DFT results

O vacancy with added H and Cl near the interface of Si4O5N2 on Si(001), d_int = 0.3 Å (in a-Si4O5N2, from interface #1); r²SCAN (remark: one site in one model; its depth differs with its charge; this method missed its lab check); equilibrium Si-H bond length, charge state 0 1.472 Å; harmonic-approximation Si-H stretch wavenumber ν̃ at q = 0 2303 cm-1; anharmonic Si-H stretch vibration wavenumber, q = 0 2243 cm-1; harmonic Si-D stretch wavenumber at charge state 0 1657 cm-1; anharmonic ν(Si-D), q = 0 1626 cm-1
O vacancy with added H and OH near the interface of SiO2 on Si(001) (model 3), 0.3 Å on the silicon side of interface no. 1; r²SCAN (remark: one site in one model; this method missed its lab check); equilibrium Si-H bond length, charge state 0 1.514 Å; harmonic-approximation Si-H stretch wavenumber ν̃ at q = 0 2003 cm-1; anharmonic Si-H stretch vibration wavenumber, q = 0 1920 cm-1; harmonic Si-D stretch wavenumber at charge state 0 1441 cm-1; anharmonic ν(Si-D), q = 0 1398 cm-1